First-principles data

gas-phase dissociative electron attachment e⁻ + Hacac → CH3C(O)CHC(CH2)OH + H⁻, parent molecule: acetylacetone (enol) by r2SCAN-D4//ωB97X-D3(BJ) (remark: not checked against measurements) → thermodynamic threshold (T = 0 K) 3.00 eV
the gas-phase dissociative electron attachment e⁻ + In(OiPr)2 → In(OiPr)⁻ + OiPr by ωB97M-V//ωB97X-D3(BJ) (remark: not checked against measurements) → thermodynamic threshold (T = 0 K) 1.05 eV
gas-phase Co(CO)2(NO)⁺ production via e⁻ + Co(CO)2(NO)(N2) → Co(CO)2(NO)⁺ + N2 + 2e⁻ by r2SCAN-D4//ωB97X-D3(BJ) (remark: not checked against measurements) → thermodynamic threshold (T = 0 K) 8.93 eV
gas-phase dissociative ionization e⁻ + InMe(NEt2) → InMe + NEt2⁺ (rearranged) + 2 e⁻ by PBE0-D3(BJ)//ωB97X-D3(BJ) (remark: not checked against measurements) → thermodynamic threshold (T = 0 K) 6.17 eV
gas-phase ion-pair formation e⁻ + GeCl(OEt) → GeCl⁻ + OEt⁺ (rearranged) + e⁻ by PBE0-D3(BJ)//ωB97X-D3(BJ) (remark: not checked against measurements) → thermodynamic threshold (T = 0 K) 8.81 eV
the gas-phase dissociative ionization e⁻ + MoI5 → MoI4⁺ + I + 2 e⁻ by PBE0-D3(BJ)//ωB97X-D3(BJ) (remark: not checked against measurements) → thermodynamic threshold (T = 0 K) 8.66 eV
gas-phase reaction e + HfS2 → HfS + S⁺ + 2e by r2SCAN-D4//ωB97X-D3(BJ) (remark: not checked against measurements) → thermodynamic threshold (T = 0 K) 15.48 eV
the gas-phase dissociative ionization e⁻ + GaH3(OMe2) → GaH3⁺ (as loosely held pieces) + Me2O + 2 e⁻ by r2SCAN-D4//ωB97X-D3(BJ) (remark: not checked against measurements) → thermodynamic threshold (T = 0 K) 10.83 eV
electron-induced dipolar dissociation of gaseous AlF2Br into F⁻ and AlFBr⁺ by PBE0-D3(BJ)//ωB97X-D3(BJ) (remark: not checked against measurements) → thermodynamic threshold (T = 0 K) 11.23 eV
gas-phase DEA pathway from SiF(NH2) to the fragment anion NH2⁻ and its neutral counterpart SiF by ωB97M-V//ωB97X-D3(BJ) (remark: not checked against measurements) → thermodynamic threshold (T = 0 K) 4.02 eV
gas-phase electron-impact dissociative ionization e + CHBr2 → CHBr⁺ + Br + 2e by CCSD(T)//ωB97X-D3(BJ) (remark: not checked against measurements) → thermodynamic threshold (T = 0 K) 11.88 eV
gas-phase ion-pair formation e⁻ + OEt → MeCHO⁺ + H⁻ + e⁻, parent molecule: ethoxyl radical by ωB97M-V//ωB97X-D3(BJ) (remark: not checked against measurements; a structure keeps a stray imaginary mode) → thermodynamic threshold (T = 0 K) 10.03 eV